Computed values

| compound | case | method | remark | result |
|---|---|---|---|---|
| H-covered Si(001)-2×1 | reaction SiH3CH3(g) + H* → SiH2CH3* + H2(g) (exchange with a surface group; the two bonds swap partners) at a surface Si atom, 2.36 nm² cell | transition-state theory on HSE06-D3(BJ)//r²SCAN+rVV10 | not checked against measurements | common logarithm of the reaction rate in s⁻¹ per open site under 1 Torr of reactant gas at 400 °C -13.1; common logarithm of the reaction rate in s⁻¹ per open site under 1 Torr of reactant gas at 600 °C -9.5; common logarithm of the reaction rate in s⁻¹ per open site under 1 Torr of reactant gas at 800 °C -7.2; common logarithm of the reaction rate in s⁻¹ per open site under 1 Torr of reactant gas at 1000 °C -5.5; common logarithm of the rate coefficient in s⁻¹ for reaction from the adsorbed state at T = 400 °C -5.0; common logarithm of the rate coefficient in s⁻¹ for reaction from the adsorbed state at T = 600 °C -1.0 |
| Cl-covered Si$_{0.5}$Ge$_{0.5}$(100) surface (2×1, 1 Cl on each dimer atom) | etch step Cl2(g) → Cl (on the site's neighbour Ge and the site's own Ge) + Cl (on the site's own Ge), with the surface's Ge-Ge parted (the first reaction of Cl2 near the Ge-Si back bond of (*Ge)(*Si)GeCl2; once the site has reacted with 1 Cl2), at a site with one Ge that starts bonded to Cl at 2.18, Cl at 2.27, Si at 2.44 and Ge at 2.52 Å, 1.22 nm² cell | transition-state theory on rev-vdW-DF2//r²SCAN+rVV10 | r2SCAN+rVV10 missed its lab check on barriers; another bond may react more easily; includes the strain of a crowded layer; one random arrangement of the alloy | log10 of the elementary-step rate per free surface site in s⁻¹ from the gas at p = 1 Torr and T = 25 °C -2.7; log10 of the elementary-step rate per free surface site in s⁻¹ from the gas at p = 1 Torr and T = 250 °C -0.6; log10 of the elementary-step rate per free surface site in s⁻¹ from the gas at p = 1 Torr and T = 600 °C 0.7; common logarithm of the rate coefficient in s⁻¹ for crossing the barrier from the adsorbed state at 25 °C 3.8; common logarithm of the rate coefficient in s⁻¹ for crossing the barrier from the adsorbed state at 250 °C 7.2 |
| α-cristobalite SiO2(101) with 4.9 single silanols per nm² | reaction O-AlMe2* + NH3 → O-AlMe(NH2)* + CH4 (co-reactant's ligand exchange; following O-H* + AlMe3 → O-AlMe2* + CH4; the grafted Al is bonded to one O and one OH of the surface), 1.63 nm² cell | transition-state theory on ωB97M-V//r²SCAN+rVV10 with a CCSD(T) cluster correction | r2SCAN+rVV10 missed its lab check on barriers | common logarithm of the barrier-crossing frequency per free site, in s⁻¹, from the gas at 1 Torr and 300 °C 1.4; common logarithm of the barrier-crossing frequency per free site, in s⁻¹, from the gas at 1 Torr and 400 °C 1.5; log10 of the rate coefficient in s⁻¹ for crossing the barrier out of the adsorbed state at 100 °C -1.9; log10 of the rate coefficient in s⁻¹ for crossing the barrier out of the adsorbed state at 200 °C 0.9; log10 of the rate coefficient in s⁻¹ for crossing the barrier out of the adsorbed state at 300 °C 2.7; log10 of the rate coefficient in s⁻¹ for crossing the barrier out of the adsorbed state at 400 °C 4.0 |
| 2×1-reconstructed clean Ge(001) surface at −1.5% biaxial in-plane strain | reaction GeH4(g) → GeH3* + H* (dissociative adsorption) at the two atoms of one dimer (bare Ge and bare Ge), 2.48 nm² surface cell | transition-state theory on HSE06-D3(BJ)//r²SCAN+rVV10 | r2SCAN+rVV10 missed its lab check on barriers | common logarithm of the barrier-crossing frequency per free site, in s⁻¹, from the gas at 1 Torr and 300 °C 0.5; common logarithm of the barrier-crossing frequency per free site, in s⁻¹, from the gas at 1 Torr and 400 °C 0.9; common logarithm of the barrier-crossing frequency per free site, in s⁻¹, from the gas at 1 Torr and 500 °C 1.2; log10 of the rate coefficient in s⁻¹ for crossing the barrier out of the adsorbed state at 300 °C 6.0; log10 of the rate coefficient in s⁻¹ for crossing the barrier out of the adsorbed state at 400 °C 7.0; log10 of the rate coefficient in s⁻¹ for crossing the barrier out of the adsorbed state at 500 °C 7.7 |
| clean Si(001) 2×1 | reaction SiH2Cl2(g) → SiHCl2* + H* (dissociative adsorption; SiHCl2 goes to the As atom and H to the Si atom) at the two atoms of one dimer (bare Si and bare As), 2.36 nm² surface cell | transition-state theory on r²SCAN+rVV10 | this method missed its lab check on barriers | common logarithm of the barrier-crossing frequency per free site, in s⁻¹, from the gas at 1 Torr and 400 °C -1.0; common logarithm of the barrier-crossing frequency per free site, in s⁻¹, from the gas at 1 Torr and 600 °C -0.3; common logarithm of the barrier-crossing frequency per free site, in s⁻¹, from the gas at 1 Torr and 800 °C 0.1; common logarithm of the barrier-crossing frequency per free site, in s⁻¹, from the gas at 1 Torr and 1000 °C 0.4; log10 of the rate coefficient in s⁻¹ for crossing the barrier out of the adsorbed state at 400 °C 6.5; log10 of the rate coefficient in s⁻¹ for crossing the barrier out of the adsorbed state at 600 °C 7.7 |
| HfF$_4$(100) slab | ligand transfer F* + SiHCl(CH3)2 → Cl* + SiHF(CH3)2, which hands Cl to a top Hf atom (originally bonded to 6 F), 1.52 nm² surface cell | transition-state theory on r²SCAN+rVV10 | this method missed its lab check on barriers | log10 of the gas-surface reaction rate per open site in s⁻¹ at 1 Torr and 150 °C, gas phase as the initial state 0.9; log10 of the gas-surface reaction rate per open site in s⁻¹ at 1 Torr and 250 °C, gas phase as the initial state 0.7; log10 of the gas-surface reaction rate per open site in s⁻¹ at 1 Torr and 350 °C, gas phase as the initial state 0.6; log10 of the unimolecular rate constant in s⁻¹ at 150 °C, adsorbed state to transition state 2.0; log10 of the unimolecular rate constant in s⁻¹ at 250 °C, adsorbed state to transition state 4.0; log10 of the unimolecular rate constant in s⁻¹ at 350 °C, adsorbed state to transition state 5.3 |
| NH$_2$/NH-terminated β-Si$_3$N$_4$(0001) (6.0 and 6.0 nm⁻², respectively) | etch step (*N)2(*NH)SiF + COF2(g) → (*N)2SiF2 + *NH(COF) (COF2 breaking the Si-N back bond (to *NH)), 1.50 nm² surface cell | transition-state theory on r²SCAN+rVV10 | this method missed its lab check on barriers | log10 of the gas-surface reaction rate per open site in s⁻¹ at 1 Torr and 25 °C, gas phase as the initial state -35.9; log10 of the gas-surface reaction rate per open site in s⁻¹ at 1 Torr and 250 °C, gas phase as the initial state -20.6; log10 of the gas-surface reaction rate per open site in s⁻¹ at 1 Torr and 600 °C, gas phase as the initial state -12.3; log10 of the unimolecular rate constant in s⁻¹ at 25 °C, adsorbed state to transition state -30.6; log10 of the unimolecular rate constant in s⁻¹ at 250 °C, adsorbed state to transition state -13.1; log10 of the unimolecular rate constant in s⁻¹ at 600 °C, adsorbed state to transition state -3.8 |
| F-terminated m-HfO$_2$($\bar{1}$11) (18.3 F nm⁻²) | ligand transfer F* + AlCl(CH3)2 → CH3* + AlFCl(CH3), which hands CH3 to a top Hf atom (originally bonded to 5 F and 3 O; already with 2 CH3 in place of as many F), 1.31 nm² surface cell | transition-state theory on r²SCAN+rVV10 | this method missed its lab check on barriers; a higher saddle may lie on the way; a surface atom is also pulled from its site; the barrier may be largely the molecule's release from another site; the products lie above the transition state; the starting surface has a lower form; the surface is metastable, as it has a lower form | log10 of the gas-surface reaction rate per open site in s⁻¹ at 1 Torr and 250 °C, gas phase as the initial state -2.2; log10 of the gas-surface reaction rate per open site in s⁻¹ at 1 Torr and 350 °C, gas phase as the initial state -2.0; log10 of the unimolecular rate constant in s⁻¹ at 150 °C, adsorbed state to transition state -5.6; log10 of the unimolecular rate constant in s⁻¹ at 250 °C, adsorbed state to transition state -2.2; log10 of the unimolecular rate constant in s⁻¹ at 350 °C, adsorbed state to transition state 0.1 |
| otherwise hydrogen-covered (000$\bar{1}$) face of 4H-SiC with bilayer steps | reaction H2O(g) → OH* + H* (dissociative adsorption; OH goes to the Si atom and H to the C atom) at an atom of a step's edge and a top atom bonded to it (bare Si and bare C), 2.62 nm² surface cell | transition-state theory on r²SCAN+rVV10 | this method missed its lab check on barriers | common logarithm of the barrier-crossing frequency per free site, in s⁻¹, from the gas at 1 Torr and 1600 °C 4.6; log10 of the rate coefficient in s⁻¹ for crossing the barrier out of the adsorbed state at 1600 °C 12.7 |
| H-covered GaP(001)-2×2 | reaction PH3(g) + H* → PH2* + H2(g) (exchange with a surface group; the molecule's H atom bonds to the surface group's H atom, and the rest of the molecule stays on the surface) at a surface P atom, one H on each dimer, 1.18 nm² cell | transition-state theory on rev-vdW-DF2//r²SCAN+rVV10 | not checked against measurements | common logarithm of the barrier-crossing frequency per free site, in s⁻¹, from the gas at 1 Torr and 400 °C -9.0; common logarithm of the barrier-crossing frequency per free site, in s⁻¹, from the gas at 1 Torr and 550 °C -6.9; common logarithm of the barrier-crossing frequency per free site, in s⁻¹, from the gas at 1 Torr and 700 °C -5.4; log10 of the rate coefficient in s⁻¹ for crossing the barrier out of the adsorbed state at 400 °C -1.5; log10 of the rate coefficient in s⁻¹ for crossing the barrier out of the adsorbed state at 550 °C 0.8 |
| bare In0.5Ga0.5As(110) | etch step *InCl2 + Cl2(g) → *InCl2-Cl + Cl (on 1 As and 1 In) (Cl2 splitting its Cl-Cl bond; once the site has reacted with 2 Cl2), 1.46 nm² cell | transition-state theory on rev-vdW-DF2//r²SCAN+rVV10 | not checked against measurements; a barrierless path may exist; a lower path may exist; a surface atom is also pulled from its site; the alloy is an ordered stand-in; the saddle may be that of another motion | log10 of the gas-surface reaction rate per open site in s⁻¹ at 1 Torr and 600 °C, gas phase as the initial state 4.0; base-10 logarithm of the forward rate constant in s⁻¹ at 25 °C, with an intermediate as the initial state 8.4; base-10 logarithm of the forward rate constant in s⁻¹ at 250 °C, with an intermediate as the initial state 10.0; base-10 logarithm of the forward rate constant in s⁻¹ at 600 °C, with an intermediate as the initial state 10.8 |
| GaN(0001) with H background coverage around the reaction site | reaction H2(g) + C2H5* → H* + C2H6(g) (exchange with a surface group; the molecule's H atom bonds to the surface group's C atom, and the rest of the molecule stays on the surface) at a surface Ga atom, three out of four top-layer atoms carry H, as does an Ga next to the site, 1.05 nm² simulation cell | transition-state theory on HSE06-D3(BJ)//r²SCAN+rVV10 | not checked against measurements | common logarithm of the barrier-crossing frequency per free site, in s⁻¹, from the gas at 1 Torr and 700 °C -0.6; common logarithm of the barrier-crossing frequency per free site, in s⁻¹, from the gas at 1 Torr and 900 °C 0.1; common logarithm of the barrier-crossing frequency per free site, in s⁻¹, from the gas at 1 Torr and 1100 °C 0.7 |